According to r²SCAN+rVV10, a 2-atom Mo cluster on bare AlN(10-10) (unreacted with the surface) (remark: this method missed its lab check) has an energy of the heaped or upright form less the flat-lying form of 1.78 eV.

At the r2SCAN level, an O atom (bonded to 3 In; 2.90 Å from the defect) at an O vacancy (charge +2; the missing O was bonded to 3 In; nearest metals In at 2.3 Å, In at 2.5 Å, In at 3.0 Å, In at 3.2 Å and In at 3.5 Å) in amorphous In-Ga-Zn oxide (In:Ga:Zn = 10:1:1) (remark: such values missed their lab check; a learned potential made the glass; the sign means little, as η is near 1) shows a quadrupole coupling C_Q of ¹⁷O of 4.71 MHz and a field-gradient asymmetry η of 0.98.

At the harmonic transition-state theory on rev-vdW-DF2 level, the reaction CH2OH* → HCHO* + H* on Al-terminated RuAl(100) (remark: this method missed its lab check on barriers) shows a log10 of the forward rate constant in s⁻¹ (200 °C) of 8.4, a log10 of the forward rate constant in s⁻¹ (300 °C) of 9.1, a log10 of the forward rate constant in s⁻¹ (400 °C) of 9.6 and a log10 of the backward rate constant in s⁻¹ (300 °C, per site at unit coverages) of 5.4.

At the transition-state theory on ωB97M-V//r²SCAN+rVV10 (no better than guessing on published processes) level, the initial uptake of B2H6 with no inhibitor on Si(100)-(2×1), with one Cl on each dimer atom versus amorphous SiO2 with 4.1 OH per nm² (precursor at 10 Pa) (remark: r2SCAN+rVV10 missed its lab check on sticking probabilities; first steps on ideal surfaces, not a film's selectivity; one patch of a glass that a learned potential made; the limits are for a further step that takes 1 s or no time; the slab has a lower form; this approach missed its lab check on selectivity) shows a lower limit of log10 of the uptake rate on Cl-terminated Si over that on SiO2 (400 °C) of -13.8, a lower limit of log10 of the uptake rate on Cl-terminated Si over that on SiO2 (500 °C) of -13.5, a lower limit of log10 of the uptake rate on Cl-terminated Si over that on SiO2 (600 °C) of -13.4, a upper limit of log10 of the uptake rate on Cl-terminated Si over that on SiO2 (400 °C) of -8.8, a upper limit of log10 of the uptake rate on Cl-terminated Si over that on SiO2 (500 °C) of -7.6 and a upper limit of log10 of the uptake rate on Cl-terminated Si over that on SiO2 (600 °C) of -6.7.

According to r²SCAN+rVV10, CH4 adsorbed on Si0.5Ge0.5(100)-(2×1), with one Cl on each dimer atom (coverage 0.82 per nm², intact) (remark: one random arrangement of the alloy) has a deformation energy of the surface of 0.00 eV, a deformation energy of the adsorbate of 0.00 eV, an interaction energy of the deformed adsorbate and surface of -0.11 eV, a nonlocal dispersion term of the adsorption energy of -0.07 eV, a zero-point energy change on adsorption of 0.02 eV and a highest harmonic wavenumber of the adsorbate of 3152 cm-1.

According to r2SCAN, a substitutional O impurity at the N site (O_N) in boron nitride (F-43m) (μ_tot(q = +1) = 0 μB, μ_tot(q = 0) = 1 μB) (remark: one charge is never the lowest (negative U); from an extrapolated curve; such values missed their lab check) has a relaxation energy (charge 0, from the geometry of charge +1) of 0.82 eV and a Huang Rhys factor (charge 0, from the geometry of charge +1) of 12.

At the RPBE ΔSCF on r²SCAN+rVV10 geometries level, an F atom (in F3Si; bonded to Si) of reacted SiF4 (split into F3Si (on Mo) and F (on Mo)) on bare Mo(110) (coverage 0.89 per nm²) (remark: its lab check passed, but had no case like this; other products may be lower) shows a core-level F 1s binding energy (from the Fermi level, calibrated to one measured line) of 685.85 eV.

According to LAK on r²SCAN geometries, an In atom (bonded to 5 O; 2.92 Å from the defect) at an O vacancy (charge +2; the missing O was bonded to 2 In and 1 Ga; nearest metals In at 2.6 Å, In at 2.6 Å, Zn at 2.8 Å, In at 2.9 Å and Ga at 3.1 Å) in amorphous phase of InGaZnO4 (270 K/ps quench) (remark: such values missed their lab check, which had only other elements; a learned potential made the glass) has a quadrupole coupling C_Q of ¹¹⁵In of 453 MHz.

According to r²SCAN+rVV10, HCl on TiN(111) with θ(O) = 1 ML in the next N lattice positions and θ(H) = 1/3 ML on top of the O (1.08 intact molecules per nm²) (remark: an idealized termination) has a net Bader charge on the adsorbate of -0.07 e and a work function change on adsorption of 0.98 eV.

At the HSE06 level, antiperovskite Ni3CdN (DFT-r2SCAN optimised crystal structure) shows a mean Fermi velocity of 5.63 ×10⁵ m/s.

At the PBEsol on HSE06 geometries level, the C-N pair (C_i–N_i) in 4H-silicon carbide (4H polytype, charge 0, spin 1/2, about C1 symmetry, nucleus: Si with 4 C at 1.84 to 1.89 Å, 2.75 Å from the atom with the most spin) (remark: this charge is never the stable one; the isotropic part lacks core polarization) shows an isotropic ²⁹Si hyperfine coupling a of -105 MHz and an axial ²⁹Si hyperfine coupling b (A∥ = a + 2b) of -7.13 MHz.

At the r²SCAN with semicore states level, an O atom (bonded to 1 In and 2 Ga at 1.85 to 2.16 Å) in amorphous In-Ga-Zn oxide (In:Ga:Zn = 3:2:1) (defect-free, quenched sample 2) (remark: such values missed their lab check; a learned potential made the glass) shows a quadrupole coupling C_Q of ¹⁷O of -4.68 MHz.

At the ωB97M-V//ωB97X-D3(BJ) level, gaseous SnMe3(NEt2) (name: (diethylamido)trimethyltin) (remark: the ion is at best metastable) shows a share of the extra electron's orbital in the relaxed anion that lies outside the free atoms' occupied shells of 7 % and a root-mean-square radius of the extra electron's orbital in the relaxed anion of 2.4 Å.

According to transition-state theory on ωB97M-V//r²SCAN+rVV10, tricarbonyl(trimethylenemethane)ruthenium adsorbed on a full inhibitor layer of 1,2,4-triazole (bound by triazole + NH2* → C2H2N3* + NH3; 3.4 per nm²), less one molecule per cell, on amorphous Si3N4 with 4.3 NH2 and 4.3 NH per nm² (1.16 nm² cell) (remark: not checked against measurements; one patch of a glass that a learned potential made; the slab has a lower form; with estimated vibrations) has a Arrhenius activation energy of molecular desorption (250 °C) of 0.75 eV, a log10 of the rate constant of molecular desorption in s⁻¹ (150 °C) of 8.6, a log10 of the rate constant of molecular desorption in s⁻¹ (250 °C) of 10.4 and a log10 of the rate constant of molecular desorption in s⁻¹ (350 °C) of 11.5.

According to r²SCAN+rVV10 on rev-vdW-DF2 geometries, an ordered monolayer of the phosphonic acid C12H27O3P (R-PO(OH)2 → RPO3H* + H*, R = dodecyl, H* on a surface anion) on bare wurtzite ZnO(10-10) (surface density 2.98 molecules per nm², 1 in each cell) (remark: this kind of calculation missed its lab check; such changes were mostly too negative; protons moved, so the layer isn't quite the equation's product) has a change in work function on coating (the step in the vacuum level, with no band bending) of 0.33 eV.

At the ωB97M-V//ωB97X-D3(BJ) level, gaseous NiOI (name: iodooxonickel) (remark: the doublet is spin-contaminated, so the true gap may differ much) shows an electronic energy of the doublet relative to the quartet of 0.21 eV.